Calculated properties

| formula | space group | case | theory | remark | energy of formation [eV] |
|---|---|---|---|---|---|
| NaBa3Ta2O9 | No. 164 | neutral Vac_{Ba} defect (site 2 of 2), vs. pure elements, 45 atoms/cell | vdW-DF-cx | doubtful: it includes the strain energy of another functional's geometry | 9.69 |
| Hf3Rh2In3 | P31m | neutral Rh-on-Hf antisite, 48-atom cell, from the pure elements | r²SCAN+SOC | doubtful: it includes the strain energy of another functional's geometry | 1.42 |
| GaB2P3 | No. 8 | neutral Vac_{P} defect (site 1 of 6), vs. pure elements, 24 atoms/cell | DFT (r2SCAN) | doubtful: the cell, or its vacuum, may be too small for this result | 4.15 |
| La2Y3LuO9 | No. 156 | neutral Vac_{La} defect (site 1 of 2), vs. pure elements, 45 atoms/cell | DFT (LDA) | doubtful: it includes the strain energy of another functional's geometry | 13.38 |
| ordered Mg0.75Cd0.125Zn0.125S | No. 123 | neutral Cd_{Mg} defect (site 1 of 3), vs. pure elements, 32 atoms/cell | DFT (r2SCAN) | - | 2.02 |
| InAl5As6 | No. 5 | neutral Vac_{In} defect, vs. pure elements, 48 atoms/cell | hybrid DFT (HSE06) | - | 4.17 |
| AcZn2PN4 | No. 121 | neutral P_{Zn} defect, vs. pure elements, 32 atoms/cell | DFT (r2SCAN) | - | 2.50 |
| Y8CSe3S4 | R-3m | neutral Y vacancy (next to 3 S and 3 Se), 32-atom cell, from the pure elements | r²SCAN+SOC | doubtful: it includes the strain energy of another functional's geometry | 1.15 |
| Sr3RhN3 | No. 176 | neutral Vac_{N} defect, vs. pure elements, 28 atoms/cell | DFT-PBEsol | - | 1.18 |
| Sc5AlN6 | Cmmm | neutral H interstitial, 24-atom cell, from the pure elements | DFT (r2SCAN) | - | 1.12 |
| WCr2 | No. 227 | neutral Vac_{W} defect, supercell size: 24 atoms, chemical potential limit: Cr-rich | DFT (r2SCAN) | - | 4.30 |
| Ta6Nb2CN3 | P2/m | neutral Ta vacancy (site 3 of 3), 24-atom cell, from the pure elements | DFT-PBEsol | - | 3.01 |